Ni3Pd13Te2 (C2/m) was studied in r2SCAN, where its rigidity modulus equals 34 GPa and its Young's modulus equals 95 GPa.

Within r2SCAN, the Ba4CeIr2O12(0001) surface (R-3m) is found to have a surface energy of 0.5 J/m^2.